DFT results

compound, space group, case, theory, remark, result
clean (0001) surface of ruthenium, -, "C atom (in C10H9Ru; bonded to H, 2 C and Ru, and to Ru of the surface; one of 2 alike) of the adsorbed product of the step RuCp2 → C10H9Ru* + H* (RuCp2 dissociates at a C-H bond of a ring), areal coverage of 0.99 per square nanometer", RPBE ΔSCF on r²SCAN+rVV10 geometries, not checked against measurements; the product may have lower forms, "core-level C 1s binding-energy shift (relative to C bonded to H, 2 C and Ru in gaseous RuCp2, after adding the adsorbate-free surface's work function) -0.64 eV"
Rh(C2H4)2Cp adsorbed on Rh(111) precovered with 10.2 O per nm², -, slab area 1.57 × 10⁻¹⁴ cm² per cell, RPBE//rev-vdW-DF2, the same calculation in rev-vdW-DF2 missed its lab check on clean surfaces, formation energy (against Rh(C2H4)2Cp(g)) 0.45 eV
"Cl-covered TiN(100) at a coverage of 2.8 Cl atoms/nm², starting from the clean surface", -, "reaction Cl(g) → Cl(surface), periodic surface cell, 0.71 nm² in area", r²SCAN+rVV10, not checked against measurements, mean reaction energy (from zero up to this coverage) -4.04 eV
the reaction Al(N(CH3)2)3F* → Al(N(CH3)2)2F* + N(CH3)2* on Al-terminated Al3Ti(110), -, -, rev-vdW-DF2, this method puts whole depositions too far uphill, reaction energy (each species adsorbed separately) -0.89 eV
bare Co(0001), -, "reaction Ru(EtCp)2 → C14H17Ru* + H* (by C-H scission; Ru(EtCp)2 = bis(ethylcyclopentadienyl)ruthenium) at a full inhibitor layer of 3-hexyne (bound by hexyne → C6H9* + ½ H2; 3.4 per nm²), 1.47 nm² cell, gas at 10 Pa", transition-state theory on r²SCAN+rVV10, not checked against measurements; a higher saddle may lie on the way; an unconfirmed saddle; assumes that the H is carried off; with estimated vibrations, "log10 of the net rate per site in s⁻¹, ignoring competing reactions (150 °C) -17.6; log10 of the net rate per site in s⁻¹, ignoring competing reactions (250 °C) -14.5; log10 of the net rate per site in s⁻¹, ignoring competing reactions (350 °C) -12.4"
zinc oxide (ZnO), -, "(Mg_Zn + V_Zn) complex, charge -1, spin 1/2, about Cs symmetry, nucleus: Zn with 4 O at 1.92 to 2.01 Å, 2.01 Å from the atom with the most spin", r²SCAN on HSE06 geometries, -, quadrupole coupling eQVzz/h of ⁶⁷Zn 10.5 MHz; net spin on the atom (in its Voronoi cell) 0.014 electrons
clean W(110) vs. amorphous SiO2 with 4.1 OH/nm², -, "initial uptake of dichlorobis(cyclopentadienyl)hafnium after the inhibitor bis(dimethylamino)dimethylsilane (100 Pa; a full layer wherever it stays), at 10 Pa precursor", transition-state theory on r²SCAN+rVV10 (no better than guessing on published processes), "this method missed its lab check on sticking probabilities; first steps on ideal surfaces, not a film's selectivity; one patch of a glass that a learned potential made; the reference surface relaxed to a lower form; the slab has a lower form; this approach missed its lab check on selectivity; uptake on SiO2 may be too high; uptake on W(110) may be too high", log10 of the uptake rate on W(110) over that on SiO2 (150 °C) 1.0; log10 of the uptake rate on W(110) over that on SiO2 (250 °C) 1.0; log10 of the uptake rate on W(110) over that on SiO2 (350 °C) 1.1
β-Si3N4, -, "Y_Si, charge +1, spin 1, about Cs symmetry, nucleus: Si with 4 N at 1.73 to 1.75 Å, 3.32 Å from the atom with the most spin, mean of 2 alike", PBEsol on HSE06 geometries, the isotropic part lacks core polarization, isotropic ²⁹Si hyperfine coupling a 2.86 MHz; axial ²⁹Si hyperfine coupling b (A∥ = a + 2b) -0.38 MHz
amorphous In-Ga-O with In:Ga = 1:1, -, "In atom (bonded to 5 O; 3.43 Å from the defect) at an O vacancy (charge +2; the missing O was bonded to 2 In and 1 Ga; nearest metals Ga at 2.5 Å, In at 2.5 Å, In at 2.6 Å, Ga at 2.7 Å and In at 3.4 Å)", LAK on r²SCAN geometries, "such values missed their lab check, which had only other elements; a learned potential made the glass", quadrupole coupling C_Q of ¹¹⁵In 201 MHz
"fluorinated monoclinic ZrO2(001) at 7.5 bridging F per square nanometre, following adsorption of 7.5 HF per square nanometre", -, "periodic surface cell, 1.07 nm² in area", r²SCAN+rVV10, "a rebuilt layer, which a real surface needn't reach; from a provisional projection", mean H-O ICOHP (added H bonded to 1 O) -9.27 eV; mean H-O bond order ICOBI (added H bonded to 1 O) 0.75
the aqueous cleavage of the Si-H bond of Si(GeH3)3-H (a cluster model of SiGe) by HF2⁻, -, "3 further explicit waters, etchant at 1 mol/L, associative path", ωB97M-V/SMD//B3LYP-D4, this method missed its lab check; the change with temperature is unreliable, "Gibbs energy barrier at 80 °C (largest rise from the reactants or any minimum reached first) 99.7 kJ/mol; log10 of the Eyring rate per bond in s⁻¹ (80 °C, 1 mol/L of etchant) -1.9"
step in which adsorbed C2H5 and adsorbed O react to give adsorbed CH3CH and adsorbed OH on Ni(111), -, -, rev-vdW-DF2, this method missed its lab check, activation barrier from the separately adsorbed reactants 1.18 eV
alpha-Al2O3, #167, "C_Al, charge +3, spin 1, about C1 symmetry, nucleus: O with 4 Al at 1.87 to 2.06 Å, 2.44 Å from the atom with the most spin", hybrid DFT (HSE06), -, principal ¹⁷O hyperfine value (smallest in size) 2.46 MHz; principal ¹⁷O hyperfine value (middle in size) 2.51 MHz; principal ¹⁷O hyperfine value (largest in size) -39.8 MHz; core-polarization part of the isotropic ¹⁷O hyperfine coupling 11.7 MHz
4H-SiC, -, "(V_C + V_C) complex, C(h) and C(k) sites, total magnetization 0 μ_B (q = +2) and 1 μ_B (q = +1)", DD-r²SCAN, such values missed their lab check, vertical emission energy if radiative (electron capture at charge +2) 1.57 eV; vertical photoionization energy (electron release from charge +1) 2.68 eV; vertical emission energy if radiative (hole capture at charge +1) 0.82 eV; vertical photoionization energy (hole release from charge +2) 1.93 eV
gas-phase reaction PF3 + NH3 → PF2(NH2) + HF, -, -, transition-state theory on ωB97M-V//PBE0-D3(BJ), not checked against measurements; the barrier from the reactants' complex may be much higher, log10 of the rate per molecule in s⁻¹ under 100 Pa of the co-reactant (200 °C) -9.6; log10 of the rate per molecule in s⁻¹ under 100 Pa of the co-reactant (300 °C) -7.4; log10 of the rate per molecule in s⁻¹ under 100 Pa of the co-reactant (400 °C) -5.9
Si_Sn point defect in suspended monolayer 1T-SnS2, -, -, hybrid DFT (HSE06), one charge is never the lowest in HSE06 (negative U); such values missed their lab check, transition level above valence band (+2/+1) 0.91 eV; transition level below conduction band (+2/+1) 1.61 eV; transition level relative to the vacuum level (+2/+1) -6.53 eV